KRbNa2ZrTe4 (space group P2) by SG4 → formation energy from the elements -0.84 eV per atom
monoclinic AsAu2Cs3KP (space group Pm) by DFT-LDA → calculated VBM–CBM gap 0.61 eV
tetragonal Ag2AsN4P (space group I-4) by r2SCAN meta-GGA → formation energy from the elements 0.17 eV per atom
monoclinic AgCaGaTe3 (space group Cm) by PET-MAD-S 1.6 (machine-learned potential) → formation energy from the elements -0.73 eV per atom
tetragonal Ag2Rh3Zn (space group P4/mmm) by HSE06 hybrid DFT (remark: doubtful; without LO-TO splitting) → highest phonon wavenumber at q = 0 (without LO–TO splitting) 231 1/cm
trigonal B2GaNP2 (space group P3m1) by r2SCAN meta-GGA → average volume per atom 11.8 Å3/atom
Zr4RhCu (space group Cmmm) by DFT (PBEsol) → average volume per atom 18.7 Å3/atom
trigonal Cd3Sb2 (space group P-3m1), with the lattice vectors of In3Sb2 by r2SCAN meta-GGA → calculated VBM–CBM gap 0.00 eV
CaMg3Se4 (space group Cm) by DFT (PBEsol) → ε_s 7.4
Li2TiN2 (space group P-3m1), +2.4% uniaxial strain along [1-100] by r2SCAN+D3(BJ)-ATM → lowest zone-center optical phonon frequency (negative if imaginary) 24.70 1/cm, relative permittivity ε_r (electronic contribution, averaged over directions) 8.876, directionally averaged long-wavelength refractive index 2.979
Ni3AuSn2 (space group P-3m1) by r2SCAN meta-GGA → electronic density of states near the Fermi level (within about 0.2 eV) 0.386 states/eV per atom, orientationally averaged unscreened plasma frequency 5.748 eV, ħω_p,ab 6.156 eV, ħω_p,c 4.830 eV, direction-averaged resistivity scaling figure of merit (ρ_0λ) 10.71 10⁻¹⁶ Ω m², in-plane ρλ product 9.620 10⁻¹⁶ Ω m²
rhombohedral As3ScSe2Te4 (space group R3m) by BEEF-vdW → average volume per atom 28.3 Å3/atom
tetragonal PdSi5W4 (space group P4/mmm) by HSE06 hybrid DFT → formation energy from the elements 0.08 eV per atom
RuPtAgAl3 (space group Amm2) by DFT (PBEsol) → compression modulus 155 GPa
orthorhombic Al2CoY (space group Cmcm), +1.5% [100] uniaxial strain, lateral dimensions fixed by DFT (PBEsol) → lowest zone-center optical phonon frequency (negative if imaginary) 116.4 1/cm
tetragonal KLi2SbSe4 (space group I-42m) by mBEEF → average volume per atom 27.9 Å3/atom
rhombohedral CaF6Mn (space group R-3m) by N12 → largest local magnetic moment (spin contribution) 2.622 Bohr magnetons
rhombohedral Al2As5B2Sb (space group R3m) by DFT-LDA → electronic density of states near the Fermi level (within about 0.2 eV) 0.391 states/eV per atom
tetragonal Ge4NbV4Zr3 (space group I4mm) by PET-MAD-S 1.6 (machine-learned potential) → Hill shear modulus 54.98 GPa, aggregate Young's modulus Y (VRH) 146.3 GPa, elastic stiffness constant C11 298.8 GPa, elastic stiffness constant C12 39.20 GPa, elastic stiffness constant C13 81.66 GPa, elastic stiffness constant C33 292.8 GPa
WMoN2 (space group P3m1) by PET-MAD-S 1.6 (machine-learned potential) → lowest zone-center optical phonon frequency (negative if imaginary) 82.99 1/cm
Ca3PbTe2Br4 (space group Pm) by HSE06 hybrid DFT (remark: doubtful: it includes the strain energy of another functional's geometry) → Pb2TeBr2–Ca2TeBr2 mixing energy (R-3m endmembers as reference) -4.343 meV atom⁻¹
tetragonal HfNb3Ru2Zn2 (space group I4mm) by r2SCAN meta-GGA (remark: doubtful: the cell and its end members may not have kept one structure) → Hf2RuZn–Nb2RuZn mixing energy (P4/mmm endmembers as reference) 41.17 meV atom⁻¹
trigonal CsLiTe2Zn (space group P3m1) by r2SCAN meta-GGA → average volume per atom 32.8 Å3/atom
W3Se2Te4 (space group P-6m2) by r2SCAN+rVV10 (remark: without LO-TO splitting) → highest phonon wavenumber at q = 0 (without LO–TO splitting) 292 1/cm